Simulation summary

[r2SCAN on r2SCAN+rVV10 geometries] low-cristobalite SiO2 (101) facet terminated by single silanols at 4.9/nm², Hf atom (in C12H15HfO; bonded to O and 10 C, and to O of the surface) of the adsorbed product of the step O-Hf(MeCp)2(OMe)* + H2O → O-Hf(MeCp)2(OH)* + MeOH (earlier: Hf(MeCp)2Me(OMe) binds at O-H and loses Me as CH4), areal coverage of 0.61 per square nanometer (remark: the product may have lower forms): ground-state partial charge on Hf from Bader analysis = 2.33 e, net Bader charge of the core-ionized hafnium atom, core-hole charge included = 2.28 e, adsorbate Bader electron gain in the core-hole state (overstates charge transfer) = 0.19
[HSE06 on r2SCAN geometries] amorphous InGaZnO4, O atom (bonded to 2 Ga and 1 Zn; 3.53 Å from the defect) at an O vacancy (charge 0; the missing O was bonded to 1 In and 3 Ga; nearest metals Ga at 1.8 Å, Ga at 2.3 Å, Ga at 2.3 Å, In at 2.4 Å and Ga at 3.6 Å) (remark: such values missed their lab check; a learned potential made the glass; it may ionize in a larger cell): ¹⁷O quadrupole coupling constant (C_Q) = 5.58 MHz